amorphous SiO2 with free OH (rearranged, 0.7 HF adsorbed per nm²), 1.45 nm² cell by r2SCAN+rVV10 (remark: a rebuilt layer, which a real surface needn't reach; one patch of a glass that a learned potential made) -> average Bader charge on added H atoms coordinated to 1 O 0.62 e, mean H-O bond distance for added H coordinated to 1 O 0.968 Å
o-HfO2 (Pca2₁, polar) with 1.56% of O sites vacant and uncompensated, (001) film at +2% biaxial strain, Hf32O63 cell, uniform polarization reversal with the polar and spacer layers swapping roles by HSE06 on r2SCAN+rVV10 geometries (remark: not checked against measurements; the path passes a structure below both polar states) -> ΔEsw (switching barrier) 23.1 meV per formula unit
N on O's site in free-standing monolayer SnO by rev-vdW-DF2 (remark: an unsure charge correction; such values missed their lab check) -> double acceptor level (2-/-) above Ev 3.96 eV, double acceptor level (2-/-) below Ec -0.91 eV, ε(-1/-2) vs. vacuum -1.62 eV
Hdmpd adsorbed on Ru(0001), Hdmpd: 2,4-dimethyl-1,3-pentadiene by rev-vdW-DF2 -> ΔZPVE on adsorption -0.08 eV, net atoms-in-molecules (AIM) charge of the adsorbate -0.46 e, adsorbate-induced work function change, one adsorbate per 1.02 nm² -1.16 eV, highest harmonic wavenumber of the adsorbate 3038 cm-1
adsorbate-free (111) surface of CoSi2 with Si/Co/Si as its top three atomic layers, F atom (in F3S; bonded to S; one of 3 alike) of reacted SF6 (split into F3S (on Co) and 3 × F (on Si)), coverage 0.91 per nm² by r2SCAN ΔSCF on r2SCAN+rVV10 geometries (remark: not checked against measurements; other products may be lower) -> F 1s binding energy plus the adsorbate-free surface's work function minus the 1s binding energy of F bonded to S in gaseous SF6 -3.20 eV, initial-state F 1s chemical shift referenced to S-bonded F in the free SF6 molecule, after adding the surface's pre-adsorption work function 0.47 eV, F 1s BE shift due to final-state effects, referenced to F bound to S in SF6 vapor (WF of the adsorbate-free surface added to the BE) -3.67 eV
BMe3 adsorbed on Ir(111), with a quarter layer of O in fcc hollows (2×2), coverage 0.98 per nm², intact by rev-vdW-DF2 -> shortest B-O bond length between adsorbate and surface 1.65 Å
gas-phase dissociation SiMeBr → SiMe + Br by PBE0-D3(BJ)//ωB97X-D3(BJ) (remark: not checked against measurements) -> BDE(0 K) 3.84 eV
amorphous In-Ga-Zn oxide (In:Ga:Zn = 5:1:3), Zn atom (bonded to 4 O; 3.74 Å from the defect) at interstitial H (charge +1; as a hydroxyl; nearest metals Zn at 2.3 Å, In at 2.6 Å, In at 2.7 Å, In at 2.8 Å and In at 2.9 Å) by HSE06 on r2SCAN geometries (remark: such values missed their lab check; a learned potential made the glass; the sign means little, as η is near 1) -> zinc-67 quadrupolar coupling C_Q -24.8 MHz
one Y atom on free-standing pristine monolayer 1T-SnS2, where it lands by r2SCAN+rVV10 (remark: the spin state depends on the k-mesh) -> μ_Y (Hirshfeld) 0.03 μ_B, total magnetisation 1 μ_B
Sc-substituted wurtzite AlN (41.7% of all cation sites) with neighboring c-plane cation layers filled one by one, stress-free, Al28Sc20N48 cell by PBEsol (remark: the same calculation in r2SCAN+rVV10 missed its lab check) -> εxx^∞ (x ⊥ c) 5.68, optical dielectric constant along the c-axis 5.74
clean TiN(100), reaction AlHMe2 → C2H6Al* + H* (by C-H scission, on the surface's metal atoms; AlHMe2 = hydridodimethylaluminium), 1.16 nm² cell by r2SCAN+rVV10 -> dTS(C–H) of the bond cleaved in the reaction 1.79 Å, lower limit of the transition-state imaginary frequency 839 cm-1, ZPE(TS) − ZPE(separated reactants) -0.05 eV
Si-N bond scission by aqueous H3PO4 in SiF3-NH2 (a model cluster for Si3N4), 3 further explicit waters, etchant at 1 mol/L, associative path by LC-ωPBE-D3(BJ)/SMD//B3LYP-D4 (remark: this method missed its lab check; the change with temperature is unreliable; another path, with a much lower barrier, may be taken instead; ωB97M-V's Si-N barriers are far below those from measured etch rates) -> log10(k_Eyring/s⁻¹) per bond at 80 °C with 1 mol/L etchant 2.4, log10(k_Eyring/s⁻¹) per bond at 160 °C with 1 mol/L etchant 4.4
gas-phase reaction Ga(guan) → Ga + guan, guan: N,N'-diisopropyl-2-dimethylamidoguanidinato by PBE0-D3(BJ) -> length of the Ga-N bond to the dissociating ligand before dissociation 2.114 Å, total Mayer-Wiberg bond order to the leaving ligand 1.10, q_Bader(LG), reactant (LG = leaving group) -0.61 e, De to unrelaxed fragments 435 kJ/mol
Cu (copper) (Fm-3m), complex of an interstitial C atom and a substitutional P_Cu defect, 108-site supercell, 3.37 Å apart, sharing 3 host neighbours, C beside 6 Cu by RPBE on rescaled r2SCAN geometries (remark: not checked against measurements) -> Eb (positive if bound) -0.040 eV
AlTi4N3 (P63/mmc), r2SCAN structure by LAK -> product of bulk resistivity and electron mean free path for current along a, with constant mean free path 51.9 ×10⁻¹⁶ Ω m², resistivity–mean free path product for transport along c, constant-λ approximation 47.2 ×10⁻¹⁶ Ω m², ρλ (constant λ, from direction-averaged σ) 50.2 ×10⁻¹⁶ Ω m²
the aqueous conversion of [Sn(NH3)(OH)(H2O)3]⁺ (roughly square pyramidal, singlet) to [Sn(NH3)(OH)(H2O)2]⁺ (seesaw, singlet), balanced by liquid water by LC-ωPBE-D3(BJ)/SMD//B3LYP-D4 with no outer waters (remark: not checked against measurements) -> standard Gibbs energy change at 25 °C -18.3 kJ/mol
gaseous Ni(MeCp)(OH), name: hydroxo(methylcyclopentadienyl)nickel by ωB97M-V//ωB97X-D3(BJ) (remark: not checked against measurements; the double hybrid and the other functionals disagree) -> EA_v 0.61 eV, electron affinity (adiabatic) 1.00 eV, anion VDE 1.63 eV
a-Ga2O3, Ga atom (bonded to 6 O at 1.89 to 2.23 Å), defect-free, quenched sample 2 by LAK on r2SCAN geometries (remark: such values missed their lab check; a learned potential made the glass) -> nuclear quadrupole coupling constant C_Q of ⁷¹Ga 17.5 MHz
gas-phase dissociative electron attachment e⁻ + Ru(EtCp)Me(CO) → Ru(EtCp)Me⁻ + CO by B2GP-PLYP-D3(BJ)//ωB97X-D3(BJ) (remark: not checked against measurements; a ground state's spin is unsure) -> thermochemical threshold at 0 K 1.81 eV
bare RuAl(110), surface Ru atom (bonded to 6 Al and 4 Ru, and to 2 Cl of the adsorbate; 0.2 Å above the adsorbate-free surface's top heavy atom) beside reacted GeCl4 (split into ClGe (on Ru) and 3 × Cl (on Al and Ru)), coverage 1.00 per nm² by r2SCAN on r2SCAN+rVV10 geometries (remark: other products may be lower) -> Bader charge on Ru in the ground state -1.17 e, q_Bader(Ru) with the core hole (hole charge included) -1.07 e
gas-phase dissociative ionization e⁻ + InMeI2 → InI2 + CH3⁺ + 2 e⁻ by CCSD(T)//ωB97X-D3(BJ) (remark: not checked against measurements) -> thermochemical threshold at 0 K 12.33 eV
Si–O bond cleavage in Si(OSiH3)3-OSiH3 (a cluster model of SiO2) by HF2⁻ in aqueous solution, 3 further explicit waters, etchant at 1 mol/L, associative path by r2SCAN-D4/SMD//B3LYP-D4 (remark: this method missed its lab check; the vibrations don't confirm a saddle) -> G(TS2) − G(separated reactants) for H transfer at 25 °C 39.4 kJ/mol
gas-phase reaction AlMeCl2(AsH3) → AlMeCl2 + AsH3 by r2SCAN-D4//PBE0-D3(BJ) (remark: this method missed its lab check) -> bond dissociation enthalpy at 298 K 47.3 kJ/mol
gaseous NO by PBE0-D3(BJ) -> N-O bond distance 1.14 Å
ML MoS2, one impact of a neutral 15 eV Ar atom, incident along the normal, aimed at a point 0.1 Å from the highest Mo atom, on a line that passes 1.77 Å from S at the top and 1.80 Å from S at the top, slab at 0 K, depths below the host's highest atom, negative above it by r2SCAN molecular dynamics (remark: one trajectory, not a mean) -> instantaneous depth of the bombarding particle 1.3 fs into the trajectory -3.29 Å, instantaneous depth of the bombarding particle 8.9 fs into the trajectory -2.64 Å, instantaneous depth of the bombarding particle 16.7 fs into the trajectory -1.99 Å, instantaneous depth of the bombarding particle 25.1 fs into the trajectory -1.35 Å, instantaneous depth of the bombarding particle 31.5 fs into the trajectory -0.98 Å, instantaneous depth of the bombarding particle 43.4 fs into the trajectory -0.66 Å
neutral F atom interacting with a neutral Hf atom in vacuum, lowest electronic state found, classical scattering by the repulsive part of the potential, F striking Hf at rest, by laboratory energy by scalar-relativistic r2SCAN (remark: not checked against measurements) -> elastic stopping cross section at 111 eV 55.5 eV Å², elastic stopping cross section at 332 eV 104 eV Å², elastic stopping cross section at 1106 eV 184 eV Å², elastic stopping cross section at 3319 eV 272 eV Å²
YNi4Si (Cmmm), (101) top surface, current along [10-1], single crystal with fully diffuse surfaces, with the a axis shorter than b by r2SCAN + a Boltzmann size-effect model (remark: not checked against measurements; its bulk resistivity comes from a calculation that missed its lab check) -> film resistivity ρ at t = 5 nm, T = 295 K 30.6 μΩ·cm, film resistivity ρ at t = 10 nm, T = 295 K 23.9 μΩ·cm, film resistivity ρ at t = 20 nm, T = 295 K 20.5 μΩ·cm
N_O defect in a-In-Ga-Zn-O with a cation ratio of In:Ga:Zn = 1:4:1, at an O site originally bonded to Ga at 1.82 Å, Ga at 1.83 Å, Zn at 2.02 Å, Fermi level at the conduction band minimum, against ½N2 and ½O2 by HSE06 (remark: a learned potential made the glass; not checked against measurements, and a related check on crystals missed; one site in one model; includes a lasting rearrangement of the glass) -> energy of formation for charge state +1 5.61 eV
h-BN-like Ga0.75Sc0.25N with 8.33% In substitution on the cation sublattice, layers constrained to be planar, stress-free, one quasi-random Ga32Sc12In4N48 cell by r2SCAN+rVV10 -> mean Bader net atomic charge on gallium 1.68 e, mean Bader net atomic charge on indium 1.62 e, mean Bader net atomic charge on scandium 1.90 e, mean Bader net atomic charge on nitrogen -1.73 e
gas-phase reaction ScCp2Et → ScCp2 + Et by ωB97M(2)//PBE0-D3(BJ) (remark: not checked against measurements) -> bond dissociation enthalpy at 298 K 258.8 kJ/mol
cubic diamond (carbon), Ru substitutional (Ru_C), net spin 1 μB at charge +1 and 0 μB at charge 0 by HISS (remark: from an extrapolated curve; such barriers missed their lab check, and real ones can be far lower) -> classical barrier to hole trapping by the defect in charge state 0, from configuration-coordinate curves 1.43 eV
InGaZnO4 (indium gallium zinc oxide) (P2/m), O vacancy paired with Si at the Ga position (V_O–Si_Ga), with its cations ordered, on the O site with 1 Ga + 3 In neighbours at a mean 2.15 Å, net spin 0 μB at charge +3 and 1 μB at charge +2 by r2SCAN (remark: one charge is never the lowest (negative U); the pair isn't bound at some charges; this method missed its lab check) -> triple donor level (2+/3+) above Ev 1.65 eV, triple donor level (2+/3+) below Ec 0.15 eV